DFT results

[r2SCAN+rVV10] HfW2O8 [P-3m1]: electron affinity of the monolayer = 4.96 eV, monolayer thickness between outermost atomic centers = 6.93 Å, single-layer strain on separation from the parent crystal = -0.2 %, d_interlayer (bulk) = 5.62 Å, shortest interlayer contact = 3.12 Å
[DFT (r2SCAN)] VHfGe [P4/nmm, #129], (001) slab, top layer Hf, then Ge: work function = 2.95 eV
[r2SCAN with HSE06 band edges] α-AlCuCl4, Vac_Cl, optimal growth conditions for forming the defect: defect formation energy of the +1 charge state for E_F at the valence band edge = 0.64 eV, defect formation energy of the 0 charge state for E_F at the valence band edge = 2.62 eV, defect formation energy of the -1 charge state for E_F at the valence band edge = 4.64 eV
[DFT (r2SCAN)] Ti3NiS6 [R-3, #148], Ni–Ti exchange defect, charge: 0: defect formation energy E_form of a closely spaced antisite pair = 0.94 eV
[r2SCAN on a learned potential's paths] alpha-B [R-3m, #166], B vacancy (Vac_B) diffusion, path: the easiest: diffusion barrier = 1.56 eV
[hybrid DFT (HSE06)] Bi2Se3O10 [C2/c, #15], (100) slab, top layer O, then O and Bi, from the bulk band edges: valence band maximum below the vacuum level = 7.96 eV
[r2SCAN+rVV10] Al2TeS2 [I41md], (110) surface, ending in S over Al, from the bulk band edges: conduction band minimum below the vacuum level = 2.65 eV
[r2SCAN with HSE06 band edges] Mg2SrS3 [P-3m1, #164], Al_Mg, optimal growth conditions for forming the defect (remark: further charges may be stable): defect formation energy of the +1 charge state for E_F at the valence band edge = -1.51 eV, defect formation energy of the -1 charge state for E_F at the valence band edge = 5.25 eV
[r2SCAN with HSE06 band edges] YBiP2O8 [I-4m2, #119], O_i: zero-phonon line energy E_ZPL for capture of an electron by the defect with charge 0 = 3.35 eV, reorganization energy for electron capture by the q = 0 defect = 3.43 eV
[hybrid DFT (HSE06)] CuAu-I ordered In0.5Ga0.5As, Be_Ga–Zn_Ga, ordered alloy structure (remark: at or just beyond a band edge in HSE06): (0/2-) charge transition level above the VBM = -0.09 eV, (0/2-) charge transition level below the CBM = 0.72 eV
[DFT (r2SCAN)] W3Mo [Immm], (001) surface, ending in 2 W over WMo: work function = 4.88 eV
[r2SCAN with HSE06 band edges] cation-ordered wurtzite WZn3N4, Ce_Zn, 2a site at x = 0, y = 0.17, z = 0, in equilibrium with the competing phases the host would decompose into: defect formation energy of the +2 charge state for E_F at the valence band edge = -1.76 eV, defect formation energy of the +1 charge state for E_F at the valence band edge = -0.23 eV, defect formation energy of the 0 charge state for E_F at the valence band edge = 2.79 eV, defect formation energy of the -1 charge state for E_F at the valence band edge = 6.33 eV
[hybrid DFT (HSE06)] GaBiCa2O6 [P21/c, #14], La_Ca (remark: further charges may be stable): (+/0) charge transition level above the VBM = 2.72 eV, (+/0) charge transition level below the CBM = 0.02 eV
[r2SCAN with HSE06 band edges] ordered LiTa0.5Nb0.5O3 [R3, #146], Vac_O, Wyck. 9b, frac. coords. 0.05 0.34 0.78 (remark: further charges may be stable): PL FWHM (300 K, hole capture, initial charge +1) = 0.62 eV
[r2SCAN+U] Mn2Y2O7 [Fd-3m, #227]: formation energy per atom = -2.91 eV per atom
[hybrid DFT (HSE06)] half-Heusler NiTbSb, (100) slab, top layer TbSb, then Ni, from the bulk band edges (remark: 4f levels left out): valence band maximum below the vacuum level = 3.49 eV